Calculated properties

Measurements on AlP (F-43m) find a bulk modulus of 95 GPa. At the DFT-PBE level, zinc-blende AlP in F-43m shows a bulk modulus of 83 GPa.
At the SevenNet-l3i5 (machine-learned potential) level, rhombohedral Ga3Al2PAs4 in R3m, No. 160 shows a bulk modulus of 65 GPa.
At the DFT-PBE level, HfPbSi4N8 in P1 shows a bulk modulus of 149 GPa.
At the SevenNet-0 (machine-learned potential) level, monoclinic Ba3In2Sb4 in C2/m, No. 12 shows a bulk modulus of 23 GPa.
At the MACE-MPA-0 (machine-learned potential) level, monoclinic CdHfRe2Fe2 in Pm, No. 6 shows a bulk modulus of 173 GPa.
According to MACE-MPA-0+D3(BJ) (machine-learned potential), NbSeSBr2 in C2/m has a bulk modulus of 34 GPa.
In the lab, LiTaO3 (R3c) shows a bulk modulus of 126.36 GPa (trigonal, 298 K, Hill average of measured adiabatic single-crystal elastic constants). At the DFT (r2SCAN) level, ferroelectric LiTaO3 in R3c shows a bulk modulus of 134 GPa.
At the MACE-MPA-0 (machine-learned potential) level, cubic Sr2PbHfO6 in Fm-3m, No. 225 shows a bulk modulus of 144 GPa.
At the PET-MAD-S 1.6 (machine-learned potential) level, hexagonal NaScAg2P2 in P-62m, No. 189 shows a bulk modulus of 69 GPa.
At the DFT (LDA) level, AlInGa2O6 in R3 shows a bulk modulus of 210 GPa.
Experimentally, LiCl (Fm-3m) has a bulk modulus of 31.68 GPa (NaCl structure, 298 K, from single-crystal elastic constants). According to DFT (r2SCAN), rock-salt LiCl in Fm-3m has a bulk modulus of 36 GPa.
At the DFT (r2SCAN) level, Si6SnGe5 in P31m shows a bulk modulus of 80 GPa.
At the DFT-PBEsol level, CoNiB2 in Pmn21 shows a bulk modulus of 304 GPa.
At the DFT-PBE level, trigonal Ga4P2AsSb in P3m1, No. 156 shows a bulk modulus of 61 GPa.
According to DFT-PBEsol, monoclinic In4BrClI2 in Cm, No. 8 has a bulk modulus of 21 GPa.
At the MEAM (force field) level, trigonal MnFe5 in P-3m1, No. 164 shows a bulk modulus of 162 GPa.
At the PET-MAD-S 1.6 (machine-learned potential) level, InGaAsN in Pmc21 shows a bulk modulus of 95 GPa.
According to DFT-PBE, tetragonal VTaC2 in P4/mmm, No. 123 has a bulk modulus of 308 GPa.
According to SevenNet-l3i5 (machine-learned potential), monoclinic YScGa2N4 in P2/m, No. 10 has a bulk modulus of 187 GPa.
At the PET-OMat-S (machine-learned potential) level, triclinic HfTi2VO8 in P-1, No. 2 shows a bulk modulus of 207 GPa.
At the PET-OMat-S+D3(BJ) (machine-learned potential) level, Cs4HfZrIBr11 in Cm shows a bulk modulus of 11 GPa.
According to DFT-PBE, tetragonal TaNbTe8 in P422, No. 89 has a bulk modulus of 32 GPa.
According to GFN1-xTB (tight binding), SnGe2Si21 in Cm has a bulk modulus of 82 GPa.
According to PET-OMAD-S (machine-learned potential), Ta3Nb2VN6 in P321 has a bulk modulus of 286 GPa.
At the MACE-MPA-0 (machine-learned potential) level, orthorhombic MoW2O9 in Cmmm, No. 65 shows a bulk modulus of 159 GPa.
At the PET-MAD-S 1.6 (machine-learned potential) level, cubic In4P3Sb in P-43m, No. 215 shows a bulk modulus of 58 GPa.
According to MACE-MPA-0 (machine-learned potential), monoclinic In2Ga2Al2SbAs5 in C2, No. 5 has a bulk modulus of 58 GPa.
At the MACE-MPA-0 (machine-learned potential) level, monoclinic Ta3NbO10 in Pm, No. 6 (remark: doubtful: it relaxed to a cell whose proportions differ from the given one's by over 8%) shows a bulk modulus of 39 GPa.
At the DFT-PBE level, tetragonal CeSnO4 in I41/amd, No. 141 shows a bulk modulus of 134 GPa.
At the MACE-MPA-0 (machine-learned potential) level, orthorhombic Sn2Si6GeC7 in Imm2, No. 44 shows a bulk modulus of 136 GPa.
At the SevenNet-l3i5 (machine-learned potential) level, monoclinic YScGa4N6 in Cm, No. 8 shows a bulk modulus of 150 GPa.
In experiments on GaN (hexagonal, P63mc), the bulk modulus is 188 GPa. According to DFT-PBEsol, β-gallium mononitride has a bulk modulus of 188 GPa.